Within DFT (PBEsol), monoclinic As2Ba4NPZn2 (#6) is found to have a formation energy per atom of -0.83 eV per atom.
tetragonal AsIn2Sb (#129) was studied in DFT (r2SCAN), where its formation energy per atom equals -0.06 eV per atom.
Within r²SCAN+D3(BJ), a 2D sheet of trigonal CeH2O6P2 (#164) (1-layer slab) is found to have an electron affinity χ of 5.33 eV.
A Ti atom occupying a Zr lattice site (Ti_Zr) (site 1 of 2) in hexagonal C2SeTeZr4 (#187) (1 out of 16) was studied in HISS, where its N(E) within ~0.4 eV of EF equals 0.195 states/eV per atom.
Within DFT (r2SCAN), tetragonal GePb4Te5 (100) (#79) (15.0 Å thick film) is found to have an electron affinity χ of 3.64 eV.
Within OFR2, Bi substituting for Cr in C15 NbCr2 (Fd-3m) (1 in 16) is found to have a substitutional energy of 1.66 eV.
Within hybrid DFT (HSE06), an Al atom occupying a Ga lattice site (Al_Ga) (next to 4 Ga and 8 Ni) in δ-Ga3Ni5 (1 out of 12) is found to have a N(E) within ~0.4 eV of EF of 0.310 states/eV per atom.
Within EAM (force field), tetragonal Fe3Ni3Pt (#107) is found to have a V/N of 11.5 Å³/atom.
A P atom occupying a S lattice site (P_S) in tetragonal CaCu2GeS4 (#121) (1 out of 16) was studied in hybrid DFT (HSE06) (remark: doubtful: it includes the strain energy of another functional's geometry), where its substitutional energy equals 1.89 eV.
A neutral Cu-on-Ga antisite (Cu_Ga) in cubic CuGaIrPd (#216) (relative to the pure elements, supercell of 32 atoms) was studied in GAM, where its formation energy equals 2.35 eV.
Within sX-LDA, beta-CO2Rb (010) (11.3 Å thick film) is found to have a calculated energy gap of 0.00 eV.
Within r²SCAN+D3(BJ), the (100) surface of Cd4HgO5 (C2/m) (14.4 Å film) is found to have a specific surface energy of 1.81 J m-2.
monoclinic Al2InN4Y (#10) was studied in PET-OMat-S+D3(BJ) (machine-learned potential), where its V/N equals 10.8 Å³/atom.
As substituting for N (site 3 of 4) in Ga3Al3N4P2 (P3m1) (1 in 12) was studied in hybrid DFT (HSE06), where its N(E) within ~0.4 eV of EF equals 0.019 states/eV per atom.
Within MACE-MPA-0 (machine-learned potential), HfZrO4 (P4/nbm) is found to have a formation energy per atom of -3.57 eV per atom.
Within PET-OMAD-S (machine-learned potential), a Ti atom occupying a Hf lattice site (Ti_Hf) (4-fold site) in tetragonal CHf3N2Nb (#107) (1 out of 15) is found to have a substitutional energy of 0.00 eV.
A neutral O vacancy (V_O) (next to 1 Ge and 3 Zn) in monoclinic GeO8SnZn4 (#12) (28-atom simulation cell) was studied in TPSSh, where its calculated largest spacing between adjacent energy levels near the Fermi level equals 1.822 eV and its calculated HOMO-LUMO energy gap ΔEHL equals 1.822 eV.
A Cl atom occupying a S lattice site (Cl_S) (site 2 of 3) in trigonal Mn2S6Ti (#164) (1 out of 24) was studied in PBEsol+DMFT, where its largest screened d-shell local moment in the paramagnetic phase equals 3.092 μ_B and its maximum instantaneous local moment of a d shell equals 3.345 μ_B.
tetragonal NbZn5Zr4 (110) (#123) (7.1 Å thick film) was studied in hybrid DFT (HSE06), where its WF equals 4.15 eV.
Within DFT (r2SCAN), a Nb atom occupying a Sc lattice site (Nb_Sc) in rhombohedral In2Ni9Sc (#166) (1 out of 4) is found to have a N(E) within ~0.4 eV of EF of 0.931 states/eV per atom, a spin polarisation in the vicinity of the Fermi level of -34.66 %, a total spin moment per cell of 11.33 μ_B and a largest single-site spin moment (m_max) of 0.468 μ_B.
A Ca atom occupying a Mg lattice site (Ca_Mg) (site 3 of 3) in orthorhombic Mg5Y3 (#65) (1 out of 20) was studied in hybrid DFT (HSE06), where its substitutional energy equals 0.90 eV.
Within TM, a (110) surface slab of CdPd (about 11 Å thick, with silver in place of the outermost cadmium) is found to have a WF of 4.75 eV.
Within r²SCAN+D3(BJ), a 2D sheet of rhombohedral CuO2 (copper peroxide) (#166) (1-layer slab) is found to have a calculated energy gap of 0.00 eV.
BaAg2BSe4 (I-42m) was studied in hybrid DFT (HSE06), where its N(E) within ~0.4 eV of EF equals 0.293 states/eV per atom.
triclinic AlAs4BGa6N4 (#1) was studied in WC (remark: doubtful: it includes the strain energy of another functional's geometry), where its formation energy referenced to the Cm phases of Ga3BN2As2 and Ga3AlN2As2 equals 4.265 meV atom⁻¹.
Within MACE-MPA-0 (machine-learned potential), TiTa2W8 (C2/m) is found to have an incompressibility of 314 GPa.
An In atom occupying a Ca lattice site (In_Ca) in tetragonal CaSO4 (calcium sulfate) (#88) (1 out of 8) was studied in DFT (PBEsol) (remark: doubtful: the moment doesn't fit the electron count, so bands are partly filled on this k-mesh), where its calculated largest spacing between adjacent energy levels near the Fermi level equals 3.194 eV and its calculated HOMO-LUMO energy gap ΔEHL equals 0.000 eV.
Within DFT (r2SCAN), triclinic Ga2NbO10Sr2Ta (#2) is found to have a directional harmonic mean hole mass ⟨1/mh*⟩⁻¹ of 2.612 mₑ, an optical transition energy (median) of 8.515 eV and a formation energy referenced to the C2/c phases of SrGaTaO5 and SrGaNbO5 of 0.114 meV atom⁻¹.
orthorhombic Ni3V (001) (#59) (8.7 Å thick film) was studied in hybrid DFT (HSE06), where its calculated energy gap equals 0.00 eV.
trigonal Al2CuNi2 (#156) was studied in EAM (force field) (remark: without LO-TO splitting), where its highest-frequency Γ mode without LO–TO splitting equals 338 cm-1.
Ti6Ta2Mo (P-3) was studied in PET-OMat-S (machine-learned potential), where its Voigt–Reuss–Hill shear modulus equals 36.37 GPa, its Young's modulus (Voigt–Reuss–Hill average) equals 99.73 GPa, its c11 equals 183.2 GPa, its c12 equals 113.3 GPa, its c13 equals 89.78 GPa and its c33 equals 208.7 GPa.
Within DFT (r2SCAN), a neutral Al-on-Sn antisite (Al_Sn) in tetragonal AlPt5Sn (#123) (28-atom simulation cell) is found to have a mean outward NN displacement Δr around the defect of -0.059 Å and a largest host-atom relaxation distance of 0.397 Å.